Simulation summary

crystal & space group & functional & remark & calculated band gap [eV] \\
\hline
Cs3ErF6 & C2/m, monoclinic & r2SCAN meta-GGA & 4f levels left out & 6.96 \\